Calculated properties

Compound, Space group, Theory, Result
C₁₁H₁₄OS, P1̄, r2SCAN+rVV10, mean Bader charge (C) 0.04 e; mean Bader charge (H) 0.05 e; mean Bader charge (O) -1.21 e; mean Bader charge (S) 0.06 e
TiBr₂ (titanium dibromide), P3̄m1, r2SCAN+U+rVV10, mean Bader charge (Ti) 1.46 e; mean Bader charge (Br) -0.73 e